{"formula": "NiHfF6", "sg": "R-3", "case": "at 600 K", "xc": "r2SCAN+U", "phononic part of the thermal conductivity [W/mK]": 2.3, "κL (isotopically pure) [W/mK]": 2.3, "lattice thermal conductivity at a crystallite size of 100 nm [W/mK]": 2.1, "phonon thermal diffusivity [mm²/s]": 0.81, "volumetric specific heat at constant volume [MJ/(m³ K)]": 2.79, "specific-heat-weighted anharmonic phonon linewidth in percent of frequency": 7.8}
{"formula": "Sr2NiTeO6", "sg": "P21/c", "case": "at 600 K", "xc": "r2SCAN+U", "wavenumber below which vibrational modes carry 50% of the heat current [cm-1]": 69, "wavenumber below which vibrational modes carry 90% of the heat current [cm-1]": 391}